Computed values

Crystal & Space group & Functional & Result \\
\hline
Mo$_2$Ag$_2$Cu & I4mm, No. 107 & HSE12s+SOC & calculated band gap 0.00 eV \\
Sr8RuIr3 & Pm-3m & SevenNet-0 (machine-learned potential) & average volume per atom 32.8 A^3/atom \\
Zn$_2$SnGePAs$_3$ & P1, No. 1 & HSE06 & highest zone-center phonon frequency of the computed cell 353.6 1/cm; mixing enthalpy with respect to C2 Zn$_2$Ge$_2$PAs$_3$ and C2 Zn$_2$Sn$_2$PAs$_3$ 5.700 meV/atom \\
Co4Pd3Pt & I4/mmm & PBEsol+DMFT & max. long-lived d moment (PM state) 1.802 Bohr magnetons; maximum equal-time d-shell moment 1.964 Bohr magnetons \\